Simulation summary

Crystal	Space group	Case	Method	Remark	Result
InNPb	P4/nmm	-	HSE06	-	D(E) averaged from about 0.2 eV below to about 0.2 eV above EF 0.213 states/eV per atom
ordered Ga₀.₄Al₀.₆	R3̄m	-	LDA	-	D(E) averaged from about 0.2 eV below to about 0.2 eV above EF 0.411 states/eV per atom
AgNiZn2	P4/mmm	-	PBEsol	-	D(E) averaged from about 0.2 eV below to about 0.2 eV above EF 0.446 states/eV per atom; avg. Fermi velocity vF 6.457 10⁵ m/s; Hill shear modulus 41.22 GPa; polycrystalline Young's modulus (Hill) 112.6 GPa; single-crystal elastic constant C11 180.1 GPa; single-crystal elastic constant C12 103.8 GPa
Cu3Ir4Sn2	P-3m1	-	HSE06	-	D(E) averaged from about 0.2 eV below to about 0.2 eV above EF 0.414 states/eV per atom
C₂HfMo₃N₂	P3m1	-	HSE06	-	D(E) averaged from about 0.2 eV below to about 0.2 eV above EF 0.273 states/eV per atom
As₂NiPt	P3̄m1	-	HSEsol	-	D(E) averaged from about 0.2 eV below to about 0.2 eV above EF 0.344 states/eV per atom; avg. Fermi velocity vF 7.944 10⁵ m/s
ordered ZrIn₀.₅Al₀.₅	P4/mmm	(100)-plane biaxial strain: +1%	LDA	-	D(E) averaged from about 0.2 eV below to about 0.2 eV above EF 0.719 states/eV per atom; avg. Fermi velocity vF 3.933 10⁵ m/s; elastic strain energy 2.448 meV per atom; direction-averaged in-plane stress σip (positive for tension) 2.045 GPa
In₂Pd	Fm3̄m	-	MVS	-	D(E) averaged from about 0.2 eV below to about 0.2 eV above EF 0.361 states/eV per atom; avg. Fermi velocity vF 12.45 10⁵ m/s
NTiW	P31m	-	HSEsol	-	D(E) averaged from about 0.2 eV below to about 0.2 eV above EF 0.299 states/eV per atom
Au₂InSn	I4̄m2	-	HSE06	-	D(E) averaged from about 0.2 eV below to about 0.2 eV above EF 0.310 states/eV per atom; avg. Fermi velocity vF 11.65 10⁵ m/s
Al₃CoTa₂	R3̄m	+1% [112̄0] uniaxial strain	TM	-	D(E) averaged from about 0.2 eV below to about 0.2 eV above EF 0.784 states/eV per atom; elastic strain energy 1.296 meV per atom; σ (uniaxial, tension positive) 2.885 GPa
Mo₂TaW₃	P4/mmm	fixed TaNb₂W₃ cell	PBEsol	-	D(E) averaged from about 0.2 eV below to about 0.2 eV above EF 0.461 states/eV per atom; unscreened plasma energy averaged over polarisation directions 6.699 eV; intraband plasma frequency ωp (E ∥ ab) 6.751 eV; Drude ħω_p (c-axis component) 6.592 eV; orientation-averaged ρλ product 9.284 10⁻¹⁶ Ω m²; basal-plane ρλ 9.336 10⁻¹⁶ Ω m²
Ta3WMo2	P4/mmm	-	HISS+SOC	-	D(E) averaged from about 0.2 eV below to about 0.2 eV above EF 0.589 states/eV per atom
beta-molybdenum monoboride	Cmcm	(010)-plane biaxial strain: +0.5%	r²SCAN	-	D(E) averaged from about 0.2 eV below to about 0.2 eV above EF 0.423 states/eV per atom; avg. Fermi velocity vF 6.068 10⁵ m/s; elastic strain energy 0.966 meV per atom; direction-averaged in-plane stress σip (positive for tension) 2.864 GPa
HfN₄Nb₂V	P3m1	-	WC	-	D(E) averaged from about 0.2 eV below to about 0.2 eV above EF 0.247 states/eV per atom
ordered RhIn₀.₂Al₀.₈	P4/mmm	-	TM	-	D(E) averaged from about 0.2 eV below to about 0.2 eV above EF 0.276 states/eV per atom
BaAuAgSnGe	C2	-	HSEsol	-	D(E) averaged from about 0.2 eV below to about 0.2 eV above EF 0.293 states/eV per atom
Nb₆PdW	I4/mmm	-	r²SCAN	-	D(E) averaged from about 0.2 eV below to about 0.2 eV above EF 0.726 states/eV per atom
CuIn₄Pd	I422	-	r²SCAN	doubtful	D(E) averaged from about 0.2 eV below to about 0.2 eV above EF 0.371 states/eV per atom
AgBa₆Pt	Amm2	fixed Ca₆PtAg cell	AM05	-	D(E) averaged from about 0.2 eV below to about 0.2 eV above EF 1.024 states/eV per atom
Fe5SiAs	P4/mmm	-	PBEsol	-	D(E) averaged from about 0.2 eV below to about 0.2 eV above EF 1.106 states/eV per atom; degree of spin polarisation around EF -67.96 %; largest on-site spin moment 2.293 μ_B
IrLaPSi	P4/nmm	-	OFR2	doubtful: the cell isn't fully relaxed	D(E) averaged from about 0.2 eV below to about 0.2 eV above EF 0.350 states/eV per atom
NbNi3Si4	R3	-	TM	-	D(E) averaged from about 0.2 eV below to about 0.2 eV above EF 0.497 states/eV per atom
Ge₅La	Immm	(100)-plane biaxial strain: +2.25%	LDA	-	D(E) averaged from about 0.2 eV below to about 0.2 eV above EF 0.411 states/eV per atom; elastic strain energy 9.065 meV per atom; direction-averaged in-plane stress σip (positive for tension) 3.102 GPa